Formula  System  Functional  Si–O(leaving group) Wiberg bond index  Charge of the central Si in Knizia's intrinsic atomic orbital scheme [e]  IAO charge on the leaving O [e]
SiO2 model cluster Si(OH)3-OSiH3 at the third transition state of its silicon–oxygen bond cleavage by HF in aqueous medium  1 further explicit water, etchant at 1 mol/L, associative path; at this point: Si-O breaks  ωB97M-V/SMD//B3LYP-D4  0.25  1.95  -0.86
second transition state in the aqueous cleavage of the Si-O bond of Si(OH)3-OSiH3 (a cluster model of SiO2) by acetic acid  3 further explicit waters, etchant at 1 mol/L, associative path; at this point: Si-O breaks and H transfer  ωB97M-V/SMD//B3LYP-D4  0.20  1.90  -0.88